Simulation summary

H$_2$ScBr$_5$ (P1)
functional: r2SCAN+D3(BJ)
formation energy from the elements: -1.23 eV/atom